AM05 run on Ni9InSb2 (P-3m1) finished: density of states within about 0.4 eV of the Fermi level = 0.677 states/eV per atom
HSE06 run on anti-CdI2-type Ta2C finished: density of states within about 0.4 eV of the Fermi level = 0.207 states/eV per atom
r2SCAN+D3(BJ) run on Zr3TiSe2Te6 (P2/m), -1% equibiaxial strain in (001) finished: density of states within about 0.4 eV of the Fermi level = 0.297 states/eV per atom, energy relative to the unstrained cell = 1.280 meV/atom, mean in-plane stress, positive in tension = -0.689 GPa
PBEsol run on Ti3W3Al2C4 (P3m1) finished: density of states within about 0.4 eV of the Fermi level = 0.379 states/eV per atom, shear modulus (Hill average) = 147.5 GPa, Young's modulus (Hill average) = 363.4 GPa, elastic constant C11 = 415.6 GPa, elastic constant C12 = 130.3 GPa, elastic constant C13 = 139.9 GPa
r2SCAN run on CdSn2Te2Se (C2), fixed PbSn2Te2Se cell finished: density of states within about 0.4 eV of the Fermi level = 0.096 states/eV per atom
vdW-DF2 run on AgCuAlIn3 (I212121) finished: density of states within about 0.4 eV of the Fermi level = 0.445 states/eV per atom, energy of mixing from AgCuIn4 and AgCuAl4 in the P4/mmm structure = 49.96 meV/atom
LDA run on Sr2IrPtC2 (Pmmm) finished: density of states within about 0.4 eV of the Fermi level = 0.410 states/eV per atom
PBEsol run on Sc3Ru2Rh (P-3m1) finished: density of states within about 0.4 eV of the Fermi level = 0.625 states/eV per atom, energy of mixing from ScRh and ScRu in the Pm-3m structure = -23.86 meV/atom
HSEsol run on Ga5Sb3N6As2 (P3m1), on the lattice of Ga5Al3N6As2 finished: density of states within about 0.4 eV of the Fermi level = 0.139 states/eV per atom
r2SCAN run on HfZr2Rh6Ga3 (Immm), at 7.5 GPa finished: density of states within about 0.4 eV of the Fermi level = 0.278 states/eV per atom
v2-sregTM run on GdCoSi3 (Fmm2) finished: density of states within about 0.4 eV of the Fermi level = 0.323 states/eV per atom, spin polarisation near the Fermi level = -3.57 %, largest spin moment on one atom = 6.781 μB
optB88-vdW run on Nb8Ni3Ru (C2/m), -3% biaxial strain in the (001) plane finished: density of states within about 0.4 eV of the Fermi level = 1.001 states/eV per atom